Computed values

[PET-OMat-S (machine-learned potential)] HgMgS2 in P3m1: mean atomic volume = 25.0 Å³/atom
[r2SCAN+D3(BJ)] monoclinic ordered NbTiSe₂.₅Te₁.₅ in Pm: formation enthalpy = -0.91 eV per atom
[r2SCAN meta-GGA] monoclinic GaAlInP₃ in Cm: mean atomic volume = 22.1 Å³/atom
[DFT (PBE)] WN in P-6m2, on the lattice of WC: density of states N(E) averaged over approximately EF ± 0.2 eV = 0.519 states/eV per atom, ⟨vF⟩ = 6.830 10⁵ m/s
[DFT-LDA] AlBSb2 in R3m, +2.25% biaxial strain in the (0001) plane, other dimensions held: density of states N(E) averaged over approximately EF ± 0.2 eV = 0.038 states/eV per atom
[r2SCAN meta-GGA] monoclinic HfZr₂MoN₄ in C2/m: density of states N(E) averaged over approximately EF ± 0.2 eV = 0.171 states/eV per atom
[PBE+D3(BJ)] zinc-blende CdS in F-43m: birefringence Δn (ne − no) = 0.000 [experiment: CdS (P63mc): size of the birefringence = 0.023 (cadmium yellow pigment)]
[DFT (PBEsol)] rhombohedral ordered In₀.₅Ga₀.₅As₀.₅Sb₀.₅ in R3m: elastic stiffness constant C44 = 24.70 GPa, Poisson's ratio νH in the Hill approximation = 0.274, empirically predicted hardness HV = 4.302 GPa, aggregate compressional wave velocity VP = 4.049 km/s, isotropic aggregate VS = 2.259 km/s, θD from elastic constants = 245.6 K
[PBEsol+D3(BJ)] elpasolite CLLC, under an applied pressure of 2 GPa: lowest zone-centre optic mode frequency (negative when imaginary) = 19.39 cm-1
[DFT (PBEsol)] Na2Li2OSe in R3m, at 3 GPa: mean atomic volume = 15.4 Å³/atom
[PET-MAD-S 1.6 (machine-learned potential)] orthorhombic Hg₂PbSe₂Te in Immm: mean atomic volume = 27.7 Å³/atom
[CHGNet 0.3.0 (machine-learned potential)] trigonal YSc₂N₃ in P3̄m1, +2% equibiaxial strain in (101̄0): E_strained − E_unstrained = 8.051 meV/atom, ⟨σ∥⟩ (tension positive) = 5.176 GPa
[DFT (PBEsol)] trigonal Hf₄Al₂CN in P3̄m1: lattice constant a = 3.204 Å, unit cell dimension c = 14.22 Å, crystallographic density Dx = 10.43 g/cm³, average distance from each atom to its closest neighbor = 2.409 Å, min. Al–1NN distance = 2.939 Å, maximum first-shell bond length around aluminum = 3.204 Å
[HSE06@PBE] monoclinic ordered In₀.₂₅Ga₀.₂₅Al₀.₅N in Pm, +2.25% equibiaxial strain in (010): calculated band gap = 2.50 eV
[DFT (PBEsol)] monoclinic ZrGeSi₂O₈ in C2: electron effective mass m* = 0.66 m₀
[MACE-MPA-0 (machine-learned potential)] rhombohedral ordered ScGe₀.₅Sn₀.₅O₃ in R3: formation enthalpy = -2.50 eV per atom
[PBE+D3(BJ)] monoclinic ordered Ga₀.₇₅Al₀.₂₅Sb in Cm, ordered Cm structure with 46% unlike-atom pairs: formation enthalpy = -0.11 eV per atom
[DFT (PBE)] tetragonal AgInCr₂O₈ in I4̄, +1.6% equibiaxial strain in (001) (remark: doubtful): lattice constant a = 5.039 Å, unit cell dimension c = 11.37 Å, crystallographic density Dx = 5.231 g/cm³, average distance from each atom to its closest neighbor = 1.800 Å, min. Ag–1NN distance = 2.476 Å, maximum first-shell bond length around silver = 2.477 Å
[PBE+D3(BJ)] monoclinic Sb₂GaP₂As in Cm: calculated band gap = 0.00 eV
[PET-OMat-S (machine-learned potential)] hexagonal FeIn₂TiO₆ in P6̄m2: K0 = 144 GPa
[DFT (PBEsol)] orthorhombic SnSi₅ in Imm2, under an applied pressure of 1 GPa: lattice constant a = 3.949 Å, b = 11.85 Å, unit cell dimension c = 5.603 Å, crystallographic density Dx = 3.284 g/cm³, average distance from each atom to its closest neighbor = 2.376 Å, min. Sn–1NN distance = 2.539 Å
[PBE+D3(BJ)] ordered Sn₀.₇₅Ge₀.₂₅S₀.₂₅Se₁.₇₅, 2D slab, isotropic in-plane strain of -1% (remark: doubtful): IP = 5.95 eV
[DFT-LDA] hexagonal TiMoSe₂Te₂ in P6̄m2: density of states N(E) averaged over approximately EF ± 0.2 eV = 0.533 states/eV per atom
[PET-OMat-S (machine-learned potential)] orthorhombic TiSi (titanium monosilicide) in Cmmm: mean atomic volume = 14.6 Å³/atom